DFT results

At the HSE06 hybrid DFT level, V_O defect in the interface region of GeO$_{2}$ on Ge(111) (3.6 Å from interface 1 in a-GeO$_{2}$, coordinated by 2 Ge) (remark: one site in one model; one charge is only metastable; this method missed its lab check) shows an energy level above the valence band of germanium for a vertical change of charge state from -2 to -1 of -0.07 eV, a reorganisation energy released in charge state -1 after vertical charge transition from -2 of 1.26 eV and a total mass-weighted displacement, -1/-2 of 14.9 amu^½ Å.